interstitial H near the monoclinic HfO2(001)/amorphous SiO2 interface, 4.4 Å deep in the amorphous SiO2 measured from interface #2, number of bonds: 1 to O for charge +1 e, 1 to Si for charge -1 e
functional: TASK
remark: one site in one model; shallow levels aren't counted; its depth differs with its charge
favoured charge state with the Fermi level at the valence band edge of monoclinic HfO2: 1 e
stable charge with the Fermi level at the CBM of monoclinic HfO2: -1 e